When the gas-phase reaction BMe2(tBu) → BHMe2 + Me2C=CH2 is calculated with transition-state theory on CCSD(T)//PBE0-D3(BJ) (remark: not checked against measurements), the log10 of the HPL rate constant k∞ in s⁻¹ at 200 °C is -3.7, the log10 of the HPL rate constant k∞ in s⁻¹ at 300 °C is -1.0 and the log10 of the HPL rate constant k∞ in s⁻¹ at 400 °C is 0.9.
When the formation of Al(N(CH3)2)(CH3)2 and SiH3Cl from Al(CH3)2Cl and SiH3N(CH3)2 by gas-phase ligand exchange is calculated with collision-limit rate theory on PBE0-D3(BJ)//ωB97X-D3(BJ) (remark: not checked against measurements; no saddle was found, and the real rate may be far lower), the log10 of an upper bound on the high-pressure-limit rate coefficient in cm³ molecule⁻¹ s⁻¹ at 100 °C is -15.6, the log10 of an upper bound on the high-pressure-limit rate coefficient in cm³ molecule⁻¹ s⁻¹ at 200 °C is -14.5, the log10 of an upper bound on the high-pressure-limit rate coefficient in cm³ molecule⁻¹ s⁻¹ at 300 °C is -13.8 and the log10 of an upper bound on the high-pressure-limit rate coefficient in cm³ molecule⁻¹ s⁻¹ at 400 °C is -13.3.
When an ordered monolayer of the alkyne C20H38 (R-C≡CH → RCC* + ½ H2, R = octadecyl) on (0001) face of bare ruthenium (4.54 molecules per nm², 2 per cell) is calculated with rev-vdW-DF2, the n(gauche) for the tail bonds is 0 per cell, the mean molecule–substrate bond count is 6 per molecule and the mean bond length between adsorbate C and surface Ru is 2.14 Å.
We ran PBEsol on Sc-substituted AlN in the layered hexagonal phase, kept flat, with Sc at 41.7% cation-site occupancy (clamped to the wurtzite phase's (0001) plane at -1% biaxial strain, one quasi-random Al28Sc20N48 cell) (remark: the same calculation in HSE06 missed its lab check) and found that its theoretical electronic band gap (counting any defect levels) is 1.1 eV.
When the gas-phase dissociative ionization e⁻ + GeMeI2 → GeMeI⁺ + I + 2 e⁻ is calculated with PBE0-D3(BJ)//ωB97X-D3(BJ) (remark: not checked against measurements), the thermochemical threshold at 0 K is 9.96 eV.
When interstitial F in TaN in P-6m2 (under 1 bar of F2, if no compound forms) is calculated with r2SCAN+rVV10 on rescaled r2SCAN geometries (remark: not checked against measurements), the base-10 logarithm of the solid solubility of fluorine at 100 °C in atoms per matrix atom is -16.9, the base-10 logarithm of the solid solubility of fluorine at 400 °C in atoms per matrix atom is -11.7 and the base-10 logarithm of the solid solubility of fluorine at 800 °C in atoms per matrix atom is -9.2.
We ran ωB97M-V//ωB97X-D3(BJ) on the gas-phase dissociation AsHEt⁻ → AsEt⁻ + H (remark: not checked against measurements) and found that its dissociation energy at 0 K is 3.09 eV.
When the etch step (*Ge)(*GeH)(*Si)Si(OH) + H2O(g) + H2O(g) → (*Ge)(*GeH)Si(OH)2 + *SiH + H2O(g) (H2O breaking the Si-Si back bond, with a second H2O as the proton's relay) on H/Si0.5Ge0.5(100)-(2×1) at a coverage of one H on each dimer atom (at the Si that starts bonded to O at 1.66, Si at 2.36, Ge at 2.41 and Ge at 2.47 Å, whose 2.36 Å bond breaks, 1.22 nm² cell) is calculated with r2SCAN+rVV10 (remark: one random arrangement of the alloy), the change in zero-point energy from the adsorbed reactant to the transition state is -0.11 eV, the zero-point energy correction to the TS energy with respect to the isolated reactants is 0.08 eV, the ZPE correction to the coadsorption energy of both molecules before reaction is 0.19 eV and the ZPE(separated products) − ZPE(separated reactants) is 0.02 eV.
We ran binary-encounter-Bethe (BEB) theory on Hartree-Fock orbitals with an ωB97M-V threshold on gaseous Ta(NEt)Cl3 (name: trichloro(ethylimido)tantalum) (remark: not checked against measurements; Hartree-Fock's electronic state may differ from DFT's) and found that its peak electron-impact total ionization cross section (TICS) is 19.9 Å² and its energy of the electron-impact ionisation cross-section maximum is 74 eV.
When As on O's site in cubic Sc2O3 in Ia-3 (with the pure elements as reservoirs) is calculated with r2SCAN with HSE06 band edges (remark: not checked against measurements), the formation energy with the Fermi level at midgap is 8.27 eV and the stable charge state q at midgap EF is 1 e.
We ran PBEsol ΔSCF on HSE06 geometries on a Si atom (bonded to 2 O at 1.64 to 1.68 Å and 2 Si at 2.35 to 2.37 Å; 2.4 Å from the defect's centre; 0.9 Å into the Si from the interface) at a Si vacancy (charge 0; 1.0 Å into the Si from the interface) in a stack of SiO2 on Si(110) (remark: atoms' shifts narrowly missed their lab check; one small model of the interface; atoms move off their sites; the frozen core made Si's shifts 12% too large in test molecules) and found that its ΔBE(Si 2p) vs. the interior mean of defect-free Si is 1.51 eV, its Si 2p ΔBE (initial-state part, ref. mean BE inside the Si without the defect) is 0.87 eV and its Si 2p final-state shift, referenced to the mean peak position in the interior of the pristine Si is 0.64 eV.
We ran HSE06 on r2SCAN geometries on ZnO (P63mc) with La on 2.78% of the Zn sites (1.2×10²¹ cm⁻³) (periodic array of neutral dopants, at the undoped r2SCAN lattice, no spin-orbit coupling) (remark: not checked against measurements) and found that its doped-to-undoped band velocity ratio at the Fermi surface, corrected for supercell band folding is 1.02, its spectral weight of the band crossing EF after unfolding is 94 %, its La character of the band at the Fermi surface is 1.2 % and its contribution of the replaced host atom to the band at the Fermi surface before doping is 1.3 %.
When Cu_6 cluster on Si(100)-(2×1) with H on both dimer atoms, one apiece (lowest form found, unreacted with the surface) is calculated with r2SCAN+rVV10 (remark: this method missed its lab check; an atom lies within the surface; includes the cost of raising sunken adatoms to the surface; rests on an intact structure that is metastable against reacting with the surface; the flat form isn't level), the average adatom–adatom binding energy per atom of the cluster, isolated-adatom reference (positive = attractive) is 0.64 eV and the detachment energy of one atom to an isolated adatom is 0.84 eV.
We ran optB88-vdW//r2SCAN+rVV10 on an inhibitor layer of (dimethylamino)trimethylsilane (bound by SiMe3(NMe2) + H* → SiC3H9* + C2H7N) on hydroxylated m-ZrO2(-111) slab carrying 4.5 bridging OH per nm² (1.33 nm² cell) (remark: r2SCAN+rVV10 missed its lab check on layers' densities and losses) and found that its differential adsorption reaction energy per molecule, 0 → 0.8 molecules/nm² (negative = exothermic) is -1.01 eV, its differential adsorption reaction energy per molecule, 0.8 → 1.5 molecules/nm² (negative = exothermic) is -1.10 eV, its differential adsorption reaction energy per molecule, 1.5 → 2.3 molecules/nm² (negative = exothermic) is -1.16 eV, its differential adsorption reaction energy per molecule, 2.3 → 3 molecules/nm² (negative = exothermic) is -1.00 eV and its differential adsorption reaction energy per molecule, 3 → 3.8 molecules/nm² (negative = exothermic) is 0.83 eV.
We ran r2SCAN + T-matrix and Boltzmann transport on Pb on In's site in zinc-blende InP in F-43m (charge +1, no free-carrier scattering, 1e20 defects/cm³) (remark: this method missed its lab check on dopants that give free carriers; the defect's scattering is probably a little low) and found that its LTC at 300 K with a 20 nm boundary MFP is 4.07 W/m·K, its LTC at 300 K with a 100 nm boundary MFP is 9.29 W/m·K and its LTC at 300 K with a 1000 nm boundary MFP is 18.0 W/m·K.
When the gas-phase reaction TiCp(OMe)3 + NH3 → Ti(NH2)(OMe)3 + CpH is calculated with CCSD(T)//PBE0-D3(BJ) (remark: not checked against measurements), the heat of reaction at 298 K (ΔH, negative if exothermic) is 70.9 kJ/mol.
When an O atom (bonded to 1 In and 3 Ga; 2.63 Å from the defect) (the higher in coupling of 2 such) at interstitial H (charge +1; as a hydroxyl; nearest metals Ga at 2.3 Å, In at 2.6 Å, Ga at 2.6 Å, Zn at 2.7 Å and Ga at 2.9 Å) in amorphous-phase InGaZnO4 is calculated with r2SCAN (remark: such values missed their lab check; a learned potential made the glass), the ¹⁷O quadrupole coupling C_Q (eQV_zz/h) is 2.60 MHz and the EFG asymmetry parameter η is 0.62.
We ran ωB97M-V//PBE0-D3(BJ) on the gas-phase reaction Hf(nPr)Cl3 → HfHCl3 + propene (remark: not checked against measurements) and found that its heat of reaction at 298 K (ΔH, negative if exothermic) is 125.2 kJ/mol, its reaction Gibbs energy, ΔrG, at T = 298 K and p = 1 bar is 77 kJ/mol, its reaction Gibbs energy, ΔrG, at T = 500 K and p = 1 bar is 42 kJ/mol and its reaction Gibbs energy, ΔrG, at T = 700 K and p = 1 bar is 7 kJ/mol.
We ran r2SCAN on N substituting for O in m-HfO2 (on the O site with 3 Hf neighbours at a mean 2.08 Å, net spin 0 μB at charge +3 and 1 μB at charge +2, in a metastable form at charge +2) (remark: one charge is never the lowest (negative U); a lower electronic state was found; the carrier changes its orbital on the way; one vibration describes it poorly; the host also self-traps holes; such barriers missed their lab check, and real ones can be far lower) and found that its Eb,p (classical, CC diagram, q = +2 before capture) is 0.29 eV.
When the dissociation step *RhCl(PF3) → *RhCl + *PF3 on O/Rh(111) with 6.0 O atoms per nm² already on the surface (1.01 nm² cell) is calculated with harmonic transition-state theory on optB88-vdW//rev-vdW-DF2 (remark: the same calculation in rev-vdW-DF2 missed its lab check on clean surfaces' barriers; the barrier may be too high, as the path starts above the reactants' lowest state; the layer rearranges into a higher form than its reference, and a lower one may exist; the barrier may be too low, as DFT didn't follow the whole path), the log10(kf/s⁻¹) at 200 °C is 2.4, the log10(kf/s⁻¹) at 300 °C is 4.2, the log10(kf/s⁻¹) at 400 °C is 5.5 and the base-10 logarithm of the per-site reverse rate constant in s⁻¹ at 300 °C and unit coverages is 0.2.
We ran binary-encounter-Bethe (BEB) theory on Hartree-Fock orbitals with an ωB97M-V threshold on gaseous isoprene (name: 2-methyl-1,3-butadiene) (remark: not checked against measurements) and found that its total EI cross section (70 eV) is 12.0 Å², its total EI cross section (100 eV) is 11.7 Å², its total EI cross section (200 eV) is 9.24 Å², its total EI cross section (500 eV) is 5.39 Å² and its total EI cross section (1000 eV) is 3.26 Å².
When a shorted capacitor of monoclinic (P21/c) Hf0.5Zr0.5O2 (001) between Ti-ended TiN(111) electrodes (8 cation planes thick, ordered alloy, clamped to the polar phase's lattice, twofold axis a along the polar phase's long axis, rock-salt TiN strained to fit the film, abrupt single-domain model) is calculated with LDA on r2SCAN+rVV10 geometries (remark: not checked against measurements; the reference film became distorted at an interface), the energy measured from that of the same MIM capacitor with a polar film is 19 meV per formula unit and the part of the energy relative to the polar capacitor that comes from the two interfaces and the field is 0.59 J/m².
When anatase TiO2 with 1 Sn for Ti in 8 formula units ((001) film at -2% biaxial strain, space group P-42m) is calculated with r2SCAN+rVV10 (remark: not checked against measurements; its symmetry isn't settled), the fractional contribution of oxygen to the valence band edge is 0.97 and the relative contribution of Ti orbitals to the CB edge is 0.98.
We ran PBEsol on HSE06 geometries on C substituting for N adjacent to a N vacancy in β-Si3N4 (charge -1, spin 1/2, on the N site with 3 Si at a mean 1.73 Å and the N site with 3 Si at a mean 1.74 Å, about Cs symmetry, nucleus: Si with 2 N at 1.77 Å and 1 C at 1.78 Å, 3.0 Å from the atom with the most spin) (remark: the isotropic part lacks core polarization) and found that its ²⁹Si Fermi contact term is -251 MHz and its anisotropic HF interaction constant b for ²⁹Si (defined by A∥ = a + 2b) is -12.8 MHz.